Computed values

the reaction AlCl3* + CuCl* → AlCl4* + Cu* on Al/Cu-terminated η2-CuAl(001) (axes b < c < a) by rev-vdW-DF2 (remark: this method missed its lab check; only an estimate, as no saddle converged; further bonds break past the saddle) → transition-state energy relative to the separately adsorbed reactants 0.59 eV